Computed values

ωB97M(2) with measured sublimation enthalpies predicts that the deposition of solid W from one WCl₆(g) and 3 H₂O(g), releasing 3/2 O₂(g) and 6 HCl(g) (remark: the same calculation in ωB97M-V missed its lab check) has a reaction enthalpy at 298 K of 7.64 eV.